Compound & Symmetry & System & Method & Remark & Result \\
\hline
vanadium gold beryllium antimonide VAu$_5$BeSb$_3$ & Cm & - & r²SCAN+rVV10 & - & crystallographic density D$_x$ 11.90 g/cm³; formation energy with respect to competing phases 52 meV atom⁻¹; E$_{coh}$ 3.69 eV per atom; DOS at the Fermi level 0.33 per eV per atom \\
Au$_2$SbSe$_3$ & P$\bar{1}$ & - & r²SCAN+rVV10 & - & V/N 25 Å³/atom \\
KWO3 & Pm-3m & - & r²SCAN & - & E$_f$ -2.3 eV per atom \\
BaO$_8$P$_2$Si & C2/m & - & derived from diffusion Monte Carlo on cohesion (with LDA's fixed nodes) and from the RPA on formation and cohesion (on r²SCAN's orbitals) & - & RPA underestimate of E$_{coh}$ 0.29 eV per atom \\
iridium zinc antimonide IrZn$_2$Sb & P$\bar{1}$ & - & r²SCAN+rVV10 & - & E$_f$ -0.2 eV per atom \\
chromium iridium molybdenum oxide Cr$_3$Ir$_4$MoO$_{20}$ & P1 & pair: Cr Mo & a learned potential & - & minimum MLIP antisite pair formation energy (cells relaxed with the MLIP, not with DFT) -0.07 eV; MLIP energy of the most stable alternative ordering relative to the crystal (smallest cells, or any cell if clearly below the crystal, relaxed with the MLIP but not DFT) -1 meV atom⁻¹ \\
BaLaO$_5$Sb & P2$_1$ & - & r²SCAN & - & E$_f$ -2.7 eV per atom \\
vanadium molybdenum oxide V$_2$MoO$_7$ & P2$_1$/c & - & r²SCAN+U+rVV10 & - & max. atomic moment 0.80 μ_B; spontaneous magnetization 0.00 T; FM stabilisation energy against the most favourable competing order -3 meV per magnetic atom \\
MnZrSe3 & P21/m & - & r²SCAN+rVV10 & - & crystallographic density D$_x$ 5.43 g/cm³; formation energy with respect to competing phases 40 meV atom⁻¹; E$_{coh}$ 4.78 eV per atom \\
AgAsSe$_3$ & P2$_1$/c & - & r²SCAN+rVV10 & - & calculated energy band gap 0.7 eV \\
Y-Co-Ni-Zn compound YCo$_2$NiZn$_2$ & Cmmm & (111) surface & r²SCAN & - & surface energy 1.7 J/m^2 \\
LuMnO3 & P63cm & - & r²SCAN+U & the magnetic order is undecided & magnetic moment per atom 0.3 μ_B/atom \\
BaTaAg & P21/m & - & r²SCAN & - & V/N 30 Å³/atom \\
europium platinum titanium telluride EuPtTiTe$_5$ & Cmc2$_1$ & - & r²SCAN & - & crystallographic density D$_x$ 7.46 g/cm³; formation energy with respect to competing phases 122 meV atom⁻¹; E$_{coh}$ 3.83 eV per atom; DOS at the Fermi level 0.43 per eV per atom \\
yttrium niobium sulfide Y$_2$NbS$_5$ & P$\bar{1}$ & - & r²SCAN+rVV10 & - & magnetic moment per atom 0.0 μ_B/atom \\
GeNiO$_5$Ru & I4/mmm & - & r²SCAN+U & - & V/N 12 Å³/atom \\